DFT results

clean Mo(110) surface, surface Mo atom (bonded to H and 10 Mo, and to C of the adsorbate; 0.1 Å above the adsorbate-free surface's top heavy atom) beside reacted AlHMe2 (split into CH3Al (on Mo), H (on Mo) and CH3 (on Mo)), coverage 0.89 per nm²
functional: r2SCAN on r2SCAN+rVV10 geometries
remark: other products may be lower
ground-state q_Bader(Mo): 0.28 e
Bader charge of Mo with the core hole (hole charge included): -0.17 e